| Crystal | Space group | System | Method | Magnetization M [Bohr magnetons per atom] |
|---|---|---|---|---|
| V2Ni3 | Cmcm | (100) surface, 12.6 Å film | r2SCAN+rVV10 | 0.58 |
| rutile VO2 | P42/mnm | - | DFT (LDA) | 0.30 |
| Ir4CoAl5 | P4/mmm, No. 123 | - | HSE12s | 0.10 |
| (100)-oriented TaCo4Al3 surface | I4/mmm, No. 139 | 10.2 Å film | DFT-r2SCAN | 0.34 |
| neptunium diantimonide (NpSb2) | Cmce, No. 64 | (110) facet, 8.6 Å film | DFT-r2SCAN | 1.36 |
| IrCoGe2 | Fm-3m | (110) surface, 8.5 Å film | SCAN+rVV10 | 0.37 |
| NdScGe | I4/mmm, No. 139 | - | PBEsol+SOC | 1.31 |
| Ca2Mn2P2N | C2/m | (010) surface, 9.2 Å film | DFT-PBEsol | 0.17 |